DFT results

With DD-RSH-CAM, we obtain for a platinum interstitial in CdI2-type HfS2 (remark: a lower state may be missing; a further charge may be stable; a charge may not be stable; this method missed its lab check) a highest stable charge state of 4 e.

Calculations on a magnesium atom occupying a bismuth lattice site in BiSbTe3 (space group P2/m) (ordered alloy) with HSE (remark: this method missed its lab check) yield a highest stable charge state of 0.00 e and a lower limit of the stable charge states of -1 e.

With DD-RSH-CAM, we obtain for a tantalum interstitial in cubic La2O3 (remark: a lower state may be missing; this method missed its lab check) a highest stable charge state of 5 e and a lower limit of the stable charge states of -1 e.

With DD-RSH-CAM, we obtain for a gold atom occupying a germanium lattice site in cristobalite-like GeSe2 (space group I-42d) (remark: a charge may not be stable) a highest stable charge state of 3 e.

Calculations on a rhenium atom occupying a gallium lattice site in α-Ga2O3 with DD-RSH-CAM (remark: a further charge may be stable) yield a highest stable charge state of 4 e and a lower limit of the stable charge states of 0.00 e.

Calculations on a single chlorine atom adsorbed on a suspended GaTe monolayer with dielectric-dependent range-separated hybrid r2SCAN yield a most positive stable charge state of 1 e and a lower limit of the stable charge-state range of -1 e.

Calculations on a cobalt interstitial in ordered Mg0.5Zn0.5O (space group Pmc21) (ordered alloy) with r2SCAN with HSE06 band edges (remark: a lower state may be missing) yield a highest stable charge state of 3 e and a lower limit of the stable charge states of 0.00 e.

With r2SCAN with HSE06 band edges, we obtain for Si on Se's site in MgZn7Se8 (space group F-43m) (an ordered alloy, on the 16e site with 4 Zn neighbours at a mean 2.47 Å) (remark: a further charge may be stable; a charge may not be stable) a highest stable charge state of 4 e.

Calculations on a lead atom occupying a cadmium lattice site in wurtzite CdSe (space group P63mc) with r2SCAN+rVV10 with HSE06 band edges (remark: a further charge may be stable; a charge may not be stable) yield a highest stable charge state of 2 e.

Calculations on a manganese atom occupying an aluminum lattice site in ordered In0.5Al0.5P (space group P-4m2) with r2SCAN with HSE06 band edges (remark: this method missed its lab check) yield a highest stable charge state of 1 e and a lower limit of the stable charge states of -1 e.

With DD-RSH-CAM, we obtain for an oxygen interstitial in ordered Mg0.5Zn0.5Se (space group P-4m2) (ordered alloy) (remark: a lower state may be missing; this method missed its lab check) a highest stable charge state of 1 e and a lower limit of the stable charge states of -2 e.

Calculations on a barium atom occupying a lithium lattice site in trigonal NbLiO3 with HSE (remark: a further charge may be stable; this method missed its lab check) yield a highest stable charge state of 1 e and a lower limit of the stable charge states of 0.00 e.

With DD-RSH-CAM, we obtain for a vanadium atom occupying a silicon lattice site in ZrSiO4 (space group I41/amd) (remark: this method missed its lab check) a highest stable charge state of 1 e.

Calculations on interstitial Mg in Ge4SeS3 (space group P-1) (an ordered alloy) with HSE (remark: a further charge may be stable; a lower state may be missing; this method missed its lab check) yield a highest stable charge state of 2 e.

With DD-RSH-CAM, we obtain for a gold interstitial in 2H-MoSe2 (remark: a lower state may be missing; this method missed its lab check) a highest stable charge state of 1 e and a lower limit of the stable charge states of -1 e.

Calculations on a gadolinium atom occupying a cadmium lattice site in zinc blende CdS (space group F-43m) with DD-RSH-CAM (remark: a further charge may be stable; this method missed its lab check) yield a highest stable charge state of 1 e and a lower limit of the stable charge states of 0.00 e.